* VW2CN2 [Cm]: PET-MAD-S 1.6 (machine-learned potential) V/N 9.8 Å³/atom
* HfSnO4 [Cmmm], (100) plane strained biaxially by +1.6%: AM05 V/N 12.9 Å³/atom
* HfZr2VN4 [Pmm2]: DFT (PBEsol) V/N 11.0 Å³/atom
* NaAu3S2 [C2/m]: DFT (r2SCAN) V/N 23.3 Å³/atom